We ran rev-vdW-DF2 on substitutional Sb on the Te site (site 2 of 3) in Hf2NbS3Te3 (No. 156) (sublattice concentration 1/12) (remark: doubtful: it includes the strain energy of another functional's geometry) and found that its substitution energy is 1.13 eV. When NiTaO4(110) (No. 109) (7.0 Å slab) is calculated with SOGGA, the electron affinity is 7.00 eV. We ran DFT-LDA on BiGaO3 (No. 62) (remark: doubtful) and found that its mean electron effective mass is 0.64 electron masses. When Al4InAs2Sb3 (Cm) is calculated with CAM-B3LYP (remark: doubtful: it includes the strain energy of another functional's geometry), the energy of mixing from In5As2Sb3 and Al5As2Sb3 in the Cm structure is -1.291 meV/atom. We ran HSE06 hybrid DFT on Rb2PdF6(111) (No. 225) (14.8 Å slab) and found that its calculated smallest direct gap is 4.768 eV. When Au8AgIn2(001) (No. 71) (17.7 Å slab) is calculated with HSE06 hybrid DFT, the calculated band gap is 0.00 eV. We ran HISS on LaNi2O4 (No. 15) (remark: doubtful: the cell's symmetry or starting geometry may have kept it from a lower structure) and found that its calculated widest gap near the Fermi level is 0.514 eV, its calculated gap between filled and empty levels is 0.000 eV and its largest spin moment on one atom is 0.615 μB. When a (001) film of CaCo4Sn6 (~9 Å thick, indexed on the ordered crystal's axes, outermost Sn replaced by Ge) is calculated with r2SCAN meta-GGA (remark: doubtful: the gap is so narrow that the bands may be crossed or inverted), the calculated smallest direct gap is 0.120 eV. We ran BLYP on a neutral Ge-on-In antisite (site 2 of 2) in In2SnGeTe4 (P2/m) (32-atom cell) and found that its density of states within about 0.4 eV of the Fermi level is 0.394 states/eV per atom. We ran vdW-DF3-opt2 on ZrTiWTe6 (No. 149) and found that its formation energy is -0.46 eV per atom. We ran r2SCAN+D3(BJ) on Cl substituting for Se (site 1 of 8) in a sheet of Hf3Ti2Se8Te2 (1 in 16) and found that its calculated gap between filled and empty levels is 0.000 eV. When the (10-10) surface of Ru2RhAl3 (P-3m1) (10.9 Å film) is calculated with WC, the work function is 4.37 eV.